Simulation summary

Al7BN8 (Cm), interstitial Ar, an ordered alloy by DD-RSH-CAM (remark: the guest may have taken a host atom's site) -> distance between Ar and its nearest neighbor Al in the +3 charge state 2.39 Å, distance between Ar and its nearest neighbor Al in the +2 charge state 2.45 Å